First-principles data

r2SCAN predicts that Mn2TeO6 (P42/mnm) has a net magnetic moment of 0.00 μB/atom.

r2SCAN predicts that C1 Mn1 N2 (I-42d) has a net magnetic moment of 0.00 μB/atom.

r2SCAN gives Ca1 Fe1 I1 O6 (P312) a net magnetic moment of 0.00 μB/atom.

PBE predicts that Li1 Mg2 Si1 (Fm-3m) has a net magnetic moment of 0.00 μB/atom.

r2SCAN+U gives Cu1 Ni1 O2 (C2/m) a net magnetic moment of 0.00 μB/atom.

r2SCAN predicts that La2 Mg1 Sb4 (P4/nmm) has a net magnetic moment of 0.00 μB/atom.

r2SCAN predicts that LiYZn2Si2 (P-3m1) has a net magnetic moment of 0.00 μB/atom.

PBE gives Ba1 H1 Sb1 Zn1 (P3m1) a net magnetic moment of 0.00 μB/atom.

r2SCAN+U predicts that Al1 Ca2 Cr1 O5 (Ima2) has a net magnetic moment of 0.00 μB/atom.

r2SCAN gives Ca1 Co1 O4 Si1 (Pnma) (remark: the magnetic order is undecided) a net magnetic moment of 0.43 μB/atom.

r2SCAN predicts that Ba1 Ir2 (Fd-3m) has a net magnetic moment of 0.18 μB/atom.

r2SCAN gives Ca3 Ni1 O6 Tc1 (R-3c) (remark: the magnetic order is undecided) a net magnetic moment of 0.09 μB/atom.

PBE gives Au1 Cu2 K3 Te3 (P63/mmc) a net magnetic moment of 0.00 μB/atom.

r2SCAN predicts that Ba2 F7 Y1 (Immm) has a net magnetic moment of 0.00 μB/atom.

r2SCAN predicts that Mg2 Pt1 Si1 (Fm-3m) has a net magnetic moment of 0.00 μB/atom.

r2SCAN+U gives Cr2 O6 Ti1 (P42/mnm) a net magnetic moment of 0.44 μB/atom.

HSEsol predicts that Br3 Cs1 Tl1 (Fm-3m) has a net magnetic moment of 0.00 μB/atom.

PBE gives Ga1 N1 a net magnetic moment of 0.00 μB/atom.

r2SCAN predicts that Co8 Fe4 Y1 (I4/mmm) has a net magnetic moment of 1.89 μB/atom.

r2SCAN predicts that Pt7 Rb2 (P-3m1) has a net magnetic moment of 0.00 μB/atom.

vdW-DF-cx predicts that rhombohedral Bi2Te3 (R-3m) has a net magnetic moment of 0.00 μB/atom.

r2SCAN+U predicts that Na4Tl3FeO8 (C2/m) has a net magnetic moment of 0.00 μB/atom.

r2SCAN+U gives Ba2CrOsO6 (P-3m1) a net magnetic moment of 0.00 μB/atom.

r2SCAN gives Ca2 Mg1 Ni2 (P4/mbm) a net magnetic moment of 0.04 μB/atom.